DFT results

1. Ti5NbO12 (C2/m): r2SCAN, quasi-harmonic to first order r²SCAN linear thermal expansion coefficient α_c at 300 K 10.4 ppm/°C